## thermal ALD of Mo on Mo(110) using MoOCl3 and NH3, doses: 10 Pa for 2 s then 100 Pa for 10 s, with 5 s purges
a mean-field microkinetic model on rev-vdW-DF2 (worse than guessing on published processes) results
remark: this model missed its lab check; saturation is unsure, as dense layers rebuild the surface; no growth of Mo, with solid MoN favoured; that may be false, as this functional puts deposition too far uphill
net Mo growth per cycle (100 °C): 0.00 atoms/nm²
net Mo growth per cycle (200 °C): 0.0061 atoms/nm²
net Mo growth per cycle (300 °C): 0.14 atoms/nm²